Calculated properties

transition-state theory on rev-vdW-DF2//r2SCAN+rVV10 gives the reaction Hf-O-H* + ZrCl4 → Hf-O-ZrCl3* + HCl (next cycle's ligand exchange; following O-H* + HfCl4 → O-HfCl3* + HCl and then O-HfCl3* + H2O → O-HfCl2(OH)* + HCl and then O-HfCl2(OH)* + H2O → O-HfCl(OH)2* + HCl and then O-HfCl(OH)2* + H2O → O-Hf(OH)3* + HCl; the grafted Hf is bonded to one O and one OH of the surface) on α-cristobalite SiO2(101) with 4.9 single silanols per nm² (1.63 nm² cell) (remark: r2SCAN+rVV10 missed its lab check on barriers; a lower path may exist; the products lie above the transition state) a log10 k (s⁻¹) for barrier crossing from the adsorbed state, 100 °C of -0.2, a log10 k (s⁻¹) for barrier crossing from the adsorbed state, 200 °C of 2.5, a log10 k (s⁻¹) for barrier crossing from the adsorbed state, 300 °C of 4.3 and a log10 k (s⁻¹) for barrier crossing from the adsorbed state, 400 °C of 5.6.